With r2SCAN+rVV10, we obtain for a Hg<sub>Al</sub> center in CrAlF<sub>6</sub> (space group P-31c, No. 163) (substitution level 1/6) a ΔE<sub>sub</sub> of 10.67 eV.
With HISS, we obtain for a Cd<sub>Ti</sub> center in B11 TiAg (space group P4/nmm, No. 129) (substitution level 1/16) a N(E) within ~0.4 eV of E<sub>F</sub> of 0.323 states/eV per atom.
With r2SCAN, we obtain for InAl<sub>2</sub>N<sub>3</sub>(100) surface (space group Imm2, No. 44) (9.6 Å thick film) an E<sub>vac</sub> − E<sub>CBM</sub> of 3.73 eV.
With r2SCAN, we obtain for Hf8ZrTi3N4 (space group C2/m) a formation enthalpy of -1.04 eV/atom.
With LDA, we obtain for YSc<sub>2</sub>ZrSb<sub>2</sub> (space group I4mm, No. 107) (remark: doubtful: it includes the strain energy of another functional's geometry) a formation enthalpy of -0.82 eV/atom.
With r2SCAN+rVV10, we obtain for Pb substituting for Pd (13-fold site) in Pd6Sn2Te (space group P-62m) (1 in 18) a N(E) within ~0.4 eV of E<sub>F</sub> of 0.409 states/eV per atom.
With HSEsol, we obtain for the (100) surface of Ba2Au2Sn (space group Immm) (7.1 Å film) (remark: doubtful: it includes the strain energy of another functional's geometry) a surface energy per unit area of 0.65 J/m2.
Calculations on W<sub>3</sub>Si<sub>4</sub>(100) surface (space group I4/mmm, No. 139) (4.8 Å thick film) with PBEsol yield a surface energy per unit area of 3.07 J/m2.
Calculations on Ba<sub>2</sub>La<sub>4</sub>Sb<sub>3</sub>O<sub>2</sub>(101) surface (space group I4/mmm, No. 139) (4.8 Å thick film) with r2SCAN yield a work function of 2.50 eV.
With BEEF-vdW, we obtain for a Ge<sub>Cu</sub> (q = 0) center (4-fold site) in Y<sub>2</sub>Cu<sub>3</sub>GaGe<sub>4</sub> (space group P-4m2, No. 115) (30-site supercell) a N(E) within ~0.4 eV of E<sub>F</sub> of 0.336 states/eV per atom.
Calculations on the (101) surface of HfTi3Mn2 (space group P4/mmm) (11.4 Å film) with PBEsol yield an average nearest-neighbor distance of 2.518 Å, a film thickness (nucleus to nucleus) of 10.30 Å and a minimum distance between any two atoms of 2.345 Å.
Calculations on ordered Mg<sub>0.125</sub>Zn<sub>0.875</sub>S<sub>0.5</sub>Se<sub>0.5</sub> (space group P3m1, No. 156) with optB86b-vdW+U yield a theoretical widest gap in the density of states around E<sub>F</sub> of 1.843 eV and a theoretical energy separation between the highest filled and lowest empty states of 1.843 eV.
Calculations on a Ti<sub>Al</sub> (q = 0) center (next to 8 Al and 4 Ti) in Ti<sub>4</sub>Al<sub>5</sub> (space group I4/mmm, No. 139) (27-site supercell) with HSE06 yield a N(E) within ~0.4 eV of E<sub>F</sub> of 0.595 states/eV per atom.
Calculations on VCoGe(100) surface (space group Pnma, No. 62) (8.9 Å thick film) with BEEF-vdW (remark: doubtful: it includes the strain energy of another functional's geometry) yield a surface energy per unit area of 2.20 J/m2.
With PBEsol, we obtain for MgRh<sub>2</sub>Bi<sub>4</sub>(10-11) surface (space group R-3m, No. 166) (3.9 Å thick film) a N(E) within ~0.2 eV of E<sub>F</sub> of 0.853 states/eV per atom.
Calculations on a (101) film of MnFe2Al3 (about 8 Å thick ({310} on the underlying cubic axes)) with PBEsol (remark: doubtful) yield a DOS spin polarization near E<sub>F</sub> of -46.14 %.
Calculations on a slab cut parallel to the (0001) plane of Mn<sub>2</sub>Bi<sub>3</sub> (≈9-Å-thick layer) with PBEsol+DMFT yield a largest lasting magnetic moment of any d shell in the paramagnetic regime of 3.829 μB and a largest instantaneous d-shell magnetic moment of 3.902 μB.
With BLYP+D3, we obtain for Br substituting for O in ZnO (space group F-43m) (1 in 16) (remark: doubtful) a ΔE<sub>sub</sub> of 2.71 eV.
With r2SCAN, we obtain for ZrNi5Al4 (space group P4/mmm) a N(E) within ~0.4 eV of E<sub>F</sub> of 0.556 states/eV per atom.
With r2SCAN+rVV10, we obtain for Sr substituting for La (20-fold site) in LaCo4B (space group P6/mmm) (1 in 6) (remark: doubtful: it includes the strain energy of another functional's geometry) a ΔE<sub>sub</sub> of 0.85 eV.
Calculations on a Fe<sub>Cr</sub> center (site 1 of 2) in CaCrF<sub>5</sub> (space group C2/m, No. 12) (substitution level 1/4) with PBEsol yield a theoretical energy separation between the highest filled and lowest empty states of 0.349 eV.
With r2SCAN, we obtain for a V<sub>In</sub> (q = 0) center (9-fold site) in Sr<sub>2</sub>In (space group P31m, No. 157) (Sr-rich limit, 27-atom supercell) a formation energy E<sub>f</sub> of 0.17 eV.
With r2SCAN+D3(BJ), we obtain for Ag<sub>2</sub>Zn<sub>2</sub>TeO<sub>6</sub>(010) surface (space group C2/m, No. 12) (9.2 Å thick film) an ionization energy of 5.34 eV.
With DSH, we obtain for rubidium on the cesium site in Cl4 Cs2 I2 Pd1 (space group I4/mmm, tetragonal) (1 in 8) a theoretical widest gap in the density of states around E<sub>F</sub> of 1.827 eV and a theoretical energy separation between the highest filled and lowest empty states of 1.827 eV.